formula	space group	theory	remark	energy of mixing from ScCl2Br and LuCl2Br in the C2/m structure [meV/atom]
ScLuCl<sub>4</sub>Br<sub>2</sub>	C2, No. 5	Hartree-Fock	doubtful: it includes the strain energy of another functional's geometry	0.554